Relaxed structures from a DFT study of SiH3SiH2SiH2 adsorbed on Si-terminated NbSi2(10-12) precovered with 16.3 F per nm²

They can include metastable forms and reference structures, such as a clean host or a free molecule. Learned potentials proposed many of the starting structures, and made any amorphous part.

A slab (F25H7Nb27Si63), relaxed in rev-vdW-DF2 with the first 45 atoms held:
122
Lattice="14.3393 0 0 -4.658 10.7008 0 0 0 27.5" pbc="T T F"
Si 10.837 1.617 6
Si 6.56 2.243 6.037
Si -0.275 5.184 6
Si 9.787 5.81 6.037
Si 2.952 8.751 6
Si -1.325 9.377 6.037
Si 13.782 0.504 6.487
Si 2.67 4.071 6.487
Si 5.897 7.638 6.487
Nb 8.364 0.541 6.881
Si 4.105 1.081 6.863
Nb 11.592 4.108 6.881
Si 7.332 4.648 6.863
Nb 0.479 7.674 6.881
Si 10.559 8.215 6.863
Nb 0.284 2.986 7.313
Nb 3.511 6.553 7.313
Nb 6.738 10.12 7.313
Nb 1.702 0.082 7.744
Nb 4.929 3.648 7.744
Nb 8.156 7.215 7.744
Si 9.119 3.031 7.763
Si -1.993 6.598 7.763
Si 1.234 10.165 7.763
Si 12.238 1.901 8.138
Si 1.126 5.468 8.138
Si 4.353 9.035 8.138
Si 6.803 2.023 8.588
Si 2.526 2.649 8.626
Si 10.03 5.59 8.588
Si 5.753 6.216 8.626
Si -1.082 9.157 8.588
Si 8.981 9.783 8.626
Si 9.748 0.911 9.076
Si -1.364 4.478 9.076
Si 1.863 8.045 9.076
Nb 4.331 0.947 9.47
Si 0.071 1.487 9.451
Nb 7.558 4.514 9.47
Si 3.298 5.054 9.451
Nb 10.785 8.081 9.47
Si 6.525 8.621 9.451
Nb 10.589 3.393 9.901
Nb -0.523 6.96 9.901
Nb 2.704 10.526 9.901
Nb 12.02 0.525 10.346
Si 5.105 3.45 10.344
Nb 0.882 4.085 10.313
Si -2.81 10.568 10.33
Si 8.275 6.957 10.405
Nb 4.124 7.68 10.398
Si 11.434 5.842 10.733
Si 0.261 9.431 10.674
Si 8.228 2.311 10.762
Si 2.756 2.441 11.126
Si 5.036 10.339 11.148
Si 5.967 5.986 11.188
Si 9.172 9.551 11.208
Si 12.8 3.115 11.268
Si 1.724 6.654 11.294
Si -2.147 8.446 11.643
Si 8.985 4.861 11.669
Si 5.706 1.357 11.771
Nb 0.337 1.393 11.912
Nb 3.571 4.899 11.961
Nb 6.707 8.501 11.959
Si 2.27 9.07 12.033
Si -0.804 5.513 12.123
Si 10.402 1.943 12.239
Nb 3.338 0.219 12.405
Nb 9.955 7.353 12.406
Nb 6.615 3.746 12.488
Nb 0.024 8.036 12.85
Nb 8.025 0.799 12.897
Si 1.208 4.349 12.907
Nb 11.219 4.464 12.964
Si 4.346 8.918 13.022
Si 12.465 0.809 13.081
Si 4.137 2.763 13.226
Si -3.806 9.925 13.237
F 0.798 2.854 13.632
F 7.374 9.917 13.589
Si 0.994 10.428 13.72
F 6.485 7.371 13.851
F 3.213 1.726 14.225
F 6.931 5.155 14.271
F 3.528 5.833 14.336
F 8.683 7.364 14.321
F 5.35 2.978 14.394
F 4.127 8.256 14.517
F 12.593 3.436 14.629
Si -2.906 7.218 14.567
F 1.33 7.181 14.622
Si 8.502 2.59 14.727
F 9.771 3.693 14.71
Si 1.936 5.647 14.661
F -1.295 7.763 14.668
F 9.905 9.895 14.755
F 11.728 5.614 14.934
Si 7.419 6.543 15.058
Si 12.742 1.877 15.162
Si 4.331 10.691 15.234
F 5.815 10.165 15.531
F -0.143 1.807 15.801
F 7.533 3.222 15.833
H -2.604 10.687 15.852
F 9.282 1.587 16.026
F 8.458 5.782 16.016
F 10.962 7.711 16.013
Si 0.589 10.518 16.093
F 1.853 5.263 16.196
F 6.474 7.131 16.184
F 11.783 1.821 16.423
F 3.494 10.054 16.435
H 1.087 9.172 16.517
H 6.121 0.892 16.649
H 3.669 3.254 16.74
Si 3.072 0.165 16.915
Si 3.084 2.346 17.773
H -1.82 9.849 17.986
H 1.718 2.82 18.136
H 3.964 2.382 18.978

A slab (F25H7Nb27Si63), relaxed in rev-vdW-DF2 with the first 45 atoms held:
122
Lattice="14.3393 0 0 -4.658 10.7008 0 0 0 27.5" pbc="T T F"
Si 10.837 1.617 6
Si 6.56 2.243 6.037
Si -0.275 5.184 6
Si 9.787 5.81 6.037
Si 2.952 8.751 6
Si -1.325 9.377 6.037
Si 13.782 0.504 6.487
Si 2.67 4.071 6.487
Si 5.897 7.638 6.487
Nb 8.364 0.541 6.881
Si 4.105 1.081 6.863
Nb 11.592 4.108 6.881
Si 7.332 4.648 6.863
Nb 0.479 7.674 6.881
Si 10.559 8.215 6.863
Nb 0.284 2.986 7.313
Nb 3.511 6.553 7.313
Nb 6.738 10.12 7.313
Nb 1.702 0.082 7.744
Nb 4.929 3.648 7.744
Nb 8.156 7.215 7.744
Si 9.119 3.031 7.763
Si -1.993 6.598 7.763
Si 1.234 10.165 7.763
Si 12.238 1.901 8.138
Si 1.126 5.468 8.138
Si 4.353 9.035 8.138
Si 6.803 2.023 8.588
Si 2.526 2.649 8.626
Si 10.03 5.59 8.588
Si 5.753 6.216 8.626
Si -1.082 9.157 8.588
Si 8.981 9.783 8.626
Si 9.748 0.911 9.076
Si -1.364 4.478 9.076
Si 1.863 8.045 9.076
Nb 4.331 0.947 9.47
Si 0.071 1.487 9.451
Nb 7.558 4.514 9.47
Si 3.298 5.054 9.451
Nb 10.785 8.081 9.47
Si 6.525 8.621 9.451
Nb 10.589 3.393 9.901
Nb -0.523 6.96 9.901
Nb 2.704 10.526 9.901
Nb 12.021 0.518 10.334
Nb 0.873 4.092 10.323
Si -2.805 10.618 10.312
Si 5.098 3.435 10.37
Si 8.268 6.965 10.369
Nb 4.122 7.642 10.361
Si 11.431 5.833 10.715
Si 0.276 9.432 10.66
Si 8.227 2.304 10.78
Si 2.789 2.51 11.137
Si 5.033 10.258 11.11
Si 5.996 5.992 11.211
Si 9.185 9.588 11.206
Si 12.799 3.094 11.284
Si 1.73 6.644 11.295
Si 5.806 1.339 11.685
Si 8.954 4.855 11.675
Si -2.167 8.528 11.653
Nb 0.383 1.444 11.927
Nb 3.586 4.918 11.968
Nb 6.745 8.508 11.989
Si 2.289 9.064 12.012
Si 10.406 1.888 12.197
Si -0.803 5.534 12.169
Nb 9.872 7.364 12.322
Nb 3.366 0.236 12.364
Nb 6.598 3.768 12.46
Nb 0.02 8.073 12.829
Nb 8.085 0.688 12.883
Nb 11.177 4.378 12.947
Si 4.348 8.637 12.985
Si 12.496 0.839 13.062
Si 1.298 4.592 13.131
Si -3.696 9.987 13.177
F 0.839 2.983 13.629
Si -2.336 6.882 13.639
F 7.418 9.955 13.605
Si 0.985 10.47 13.693
F 6.773 7.421 13.904
F 3.358 1.795 14.01
Si 3.929 3.398 14.004
F 3.995 7.585 14.211
F 5.531 2.971 14.32
F 7.03 5.16 14.333
F 8.981 7.21 14.385
F 12.511 3.481 14.646
F 9.807 3.512 14.726
F 1.031 7.336 14.7
F -1.512 7.961 14.653
F -4.073 9.613 14.724
Si 8.521 2.428 14.751
F 11.63 5.765 14.842
Si 12.682 1.911 15.141
Si 7.634 6.501 15.11
Si 1.143 5.75 15.206
Si 4.305 10.509 15.187
F 3.501 3.71 15.521
F 5.763 9.943 15.53
F -0.212 1.856 15.802
F 7.584 3.122 15.845
H 2.008 0.856 15.919
Si 0.457 10.655 16.04
F 9.201 1.35 16.082
F -0.182 5.505 16.052
F 8.596 5.665 16.085
F 6.742 7.183 16.229
F 2.323 5.885 16.251
F 3.387 9.754 16.254
F 11.695 1.789 16.376
H 0.953 9.337 16.541
H 5.978 1.046 16.588
Si 2.922 0.173 16.869
H -2.251 9.498 17.148
H 3.631 2.808 18.458
Si 3.131 1.452 18.827
H 1.813 1.575 19.518
H 4.109 0.801 19.748

A slab (F25H7Nb27Si63), relaxed in rev-vdW-DF2 with the first 45 atoms held:
122
Lattice="14.3393 0 0 -4.658 10.7008 0 0 0 27.5" pbc="T T F"
Si 10.837 1.617 6
Si 6.56 2.243 6.037
Si -0.275 5.184 6
Si 9.787 5.81 6.037
Si 2.952 8.751 6
Si -1.325 9.377 6.037
Si 13.782 0.504 6.487
Si 2.67 4.071 6.487
Si 5.897 7.638 6.487
Nb 8.364 0.541 6.881
Si 4.105 1.081 6.863
Nb 11.592 4.108 6.881
Si 7.332 4.648 6.863
Nb 0.479 7.674 6.881
Si 10.559 8.215 6.863
Nb 0.284 2.986 7.313
Nb 3.511 6.553 7.313
Nb 6.738 10.12 7.313
Nb 1.702 0.082 7.744
Nb 4.929 3.648 7.744
Nb 8.156 7.215 7.744
Si 9.119 3.031 7.763
Si -1.993 6.598 7.763
Si 1.234 10.165 7.763
Si 12.238 1.901 8.138
Si 1.126 5.468 8.138
Si 4.353 9.035 8.138
Si 6.803 2.023 8.588
Si 2.526 2.649 8.626
Si 10.03 5.59 8.588
Si 5.753 6.216 8.626
Si -1.082 9.157 8.588
Si 8.981 9.783 8.626
Si 9.748 0.911 9.076
Si -1.364 4.478 9.076
Si 1.863 8.045 9.076
Nb 4.331 0.947 9.47
Si 0.071 1.487 9.451
Nb 7.558 4.514 9.47
Si 3.298 5.054 9.451
Nb 10.785 8.081 9.47
Si 6.525 8.621 9.451
Nb 10.589 3.393 9.901
Nb -0.523 6.96 9.901
Nb 2.704 10.526 9.901
Nb 12.021 0.519 10.334
Nb 0.873 4.092 10.323
Si -2.805 10.618 10.312
Si 5.098 3.435 10.37
Si 8.269 6.965 10.37
Nb 4.122 7.643 10.362
Si 11.431 5.832 10.714
Si 0.277 9.432 10.66
Si 8.228 2.304 10.78
Si 2.788 2.509 11.137
Si 5.033 10.259 11.111
Si 5.995 5.991 11.21
Si 9.184 9.588 11.207
Si 12.799 3.095 11.284
Si 1.73 6.644 11.295
Si 5.806 1.339 11.686
Si 8.953 4.856 11.676
Si -2.166 8.527 11.651
Nb 0.383 1.444 11.927
Nb 3.585 4.917 11.968
Nb 6.744 8.508 11.989
Si 2.288 9.064 12.013
Si 10.407 1.888 12.197
Si -0.804 5.535 12.169
Nb 9.873 7.365 12.323
Nb 3.366 0.236 12.362
Nb 6.598 3.768 12.461
Nb 0.019 8.073 12.829
Nb 8.086 0.689 12.884
Nb 11.177 4.379 12.947
Si 4.348 8.641 12.987
Si 12.496 0.836 13.061
Si 1.297 4.592 13.131
Si -3.696 9.986 13.178
F 0.839 2.983 13.628
Si -2.337 6.885 13.642
F 7.418 9.953 13.606
Si 0.985 10.47 13.693
F 6.768 7.419 13.902
F 3.357 1.791 14.011
Si 3.926 3.395 14.005
F 3.995 7.592 14.216
F 5.529 2.971 14.32
F 7.032 5.161 14.332
F 8.978 7.221 14.386
F 12.512 3.48 14.644
F 9.807 3.514 14.726
F 1.029 7.336 14.702
F -1.51 7.964 14.653
F -4.062 9.627 14.731
Si 8.52 2.431 14.75
F 11.635 5.764 14.844
Si 12.683 1.909 15.139
Si 7.634 6.504 15.108
Si 1.146 5.75 15.206
Si 4.306 10.512 15.189
F 3.498 3.706 15.523
F 5.765 9.946 15.531
F -0.211 1.852 15.798
F 7.584 3.123 15.845
H 2.019 0.899 15.973
Si 0.461 10.656 16.042
F 9.202 1.353 16.081
F -0.175 5.502 16.058
F 8.6 5.667 16.08
F 2.331 5.887 16.245
F 6.744 7.185 16.229
F 3.389 9.758 16.258
F 11.696 1.788 16.374
H 0.954 9.336 16.539
H 5.988 1.041 16.592
Si 2.933 0.169 16.888
H -2.252 9.489 17.118
H 3.658 2.739 18.575
Si 3.168 1.366 18.894
H 1.86 1.456 19.607
H 4.161 0.681 19.773

A slab (F25Nb27Si60), relaxed in rev-vdW-DF2 with the first 45 atoms held:
112
Lattice="14.3393 0 0 -4.658 10.7008 0 0 0 27.5" pbc="T T F"
Si 10.837 1.617 6
Si 6.56 2.243 6.037
Si -0.275 5.184 6
Si 9.787 5.81 6.037
Si 2.952 8.751 6
Si -1.325 9.377 6.037
Si 13.782 0.504 6.487
Si 2.67 4.071 6.487
Si 5.897 7.638 6.487
Nb 8.364 0.541 6.881
Si 4.105 1.081 6.863
Nb 11.592 4.108 6.881
Si 7.332 4.648 6.863
Nb 0.479 7.674 6.881
Si 10.559 8.215 6.863
Nb 0.284 2.986 7.313
Nb 3.511 6.553 7.313
Nb 6.738 10.12 7.313
Nb 1.702 0.082 7.744
Nb 4.929 3.648 7.744
Nb 8.156 7.215 7.744
Si 9.119 3.031 7.763
Si -1.993 6.598 7.763
Si 1.234 10.165 7.763
Si 12.238 1.901 8.138
Si 1.126 5.468 8.138
Si 4.353 9.035 8.138
Si 6.803 2.023 8.588
Si 2.526 2.649 8.626
Si 10.03 5.59 8.588
Si 5.753 6.216 8.626
Si -1.082 9.157 8.588
Si 8.981 9.783 8.626
Si 9.748 0.911 9.076
Si -1.364 4.478 9.076
Si 1.863 8.045 9.076
Nb 4.331 0.947 9.47
Si 0.071 1.487 9.451
Nb 7.558 4.514 9.47
Si 3.298 5.054 9.451
Nb 10.785 8.081 9.47
Si 6.525 8.621 9.451
Nb 10.589 3.393 9.901
Nb -0.523 6.96 9.901
Nb 2.704 10.526 9.901
Nb 12.019 0.514 10.339
Nb 0.874 4.084 10.323
Si -2.806 10.615 10.317
Si 5.092 3.447 10.357
Si 8.267 6.963 10.372
Nb 4.118 7.641 10.362
Si 11.431 5.831 10.714
Si 0.27 9.449 10.667
Si 8.224 2.303 10.777
Si 2.79 2.504 11.147
Si 5.026 10.256 11.122
Si 5.991 5.99 11.214
Si 9.185 9.592 11.222
Si 12.802 3.092 11.283
Si 1.723 6.618 11.302
Si 5.78 1.376 11.632
Si 8.952 4.856 11.679
Si -2.159 8.528 11.668
Nb 0.384 1.437 11.93
Si 2.327 8.995 11.949
Nb 3.582 4.897 11.975
Nb 6.74 8.504 11.993
Si 10.404 1.888 12.179
Si -0.791 5.536 12.171
Nb 9.875 7.369 12.326
Nb 3.371 0.252 12.37
Nb 6.594 3.767 12.457
Nb 8.03 0.684 12.887
Nb 0.026 8.075 12.865
Nb 11.177 4.369 12.95
Si 4.365 8.647 13.004
Si 12.479 0.823 13.056
Si 1.296 4.595 13.144
Si -3.677 9.982 13.203
Si 1.056 10.459 13.511
F 0.835 2.985 13.635
Si -2.367 6.853 13.65
F 7.37 9.957 13.638
F 6.762 7.4 13.906
Si 3.92 3.347 14.018
F 3.368 1.734 14.088
F 3.983 7.597 14.223
F 5.529 2.951 14.321
F 7.036 5.145 14.326
F 8.972 7.254 14.387
F -1.473 7.887 14.644
Si 8.518 2.423 14.744
F 9.82 3.479 14.732
F 12.524 3.456 14.664
F 1.051 7.347 14.726
F -3.984 9.663 14.775
F 11.613 5.732 14.855
Si 12.701 1.88 15.133
Si 7.646 6.49 15.099
Si 1.161 5.756 15.224
Si 4.138 10.478 15.222
F 3.494 3.716 15.52
F 5.519 9.766 15.608
F -0.19 1.797 15.782
F 7.585 3.106 15.845
F 8.638 5.644 16.035
F 9.171 1.303 16.075
F -0.169 5.506 16.06
F 6.766 7.147 16.239
F 3.074 9.864 16.244
F 2.34 5.889 16.267
F 11.703 1.714 16.354
